Within PET-OMAD-S (machine-learned potential), Zn substituting for Ga in In2GaAlSb4 in P-4m2 (1 in 4) is found to have a ΔE_sub of 0.46 eV.

Within r2SCAN+D3(BJ), Hf9Se2S16 in C2/m, #12 (close pair) is found to have a calculated largest energy gap near the Fermi level of 1.280 eV and a calculated ε(lowest unoccupied) − ε(highest occupied) of 1.280 eV.